Simulation summary

r2SCAN run on ZnMnO3 (R-3) finished: E_form = -1.89 eV per atom
r2SCAN run on K4Te2S (No. 132) finished: E_form = -1.05 eV per atom
r2SCAN run on AgPtRe (No. 129), spin-restricted finished: E_form = -0.06 eV per atom
PBEsol run on ScRu3Be2Al6 (P6/mmm) finished: E_form = -0.48 eV per atom
r2SCAN run on NiCo (No. 166) finished: E_form = 0.02 eV per atom
r²SCANh run on K15N16O16ClF32 (No. 1) finished: E_form = -1.36 eV per atom
HSE06 run on zircon-type ZrSiO4 finished: E_form = -3.29 eV per atom [observed: formation enthalpy -3.5125 eV/atom (zircon, 298 K)]
r²SCAN+U run on Cu2Ni3O2(TeO3)2 (R-3m) finished: E_form = -0.91 eV per atom
r2SCAN run on TaO2F (P4/mbm) finished: E_form = -3.23 eV per atom
r²SCAN+rVV10 run on ReAsTeO7 (No. 7) finished: E_form = -1.41 eV per atom
r2SCAN run on TaHfZn7O4N5 (No. 9) finished: E_form = -1.18 eV per atom
PBEsol run on titanium(II) telluride (No. 187) finished: E_form = -0.71 eV per atom
r²SCAN+U run on Ni3Ba2Rb2O9 (No. 187) finished: E_form = -1.57 eV per atom
r2SCAN run on strontium manganate(VI) (No. 14) finished: E_form = -2.18 eV per atom
r²SCAN+rVV10 run on TlSi3As3 (No. 176) finished: E_form = -0.03 eV per atom
r2SCAN run on Ti2Co9Al (P4/mmm) finished: E_form = -0.16 eV per atom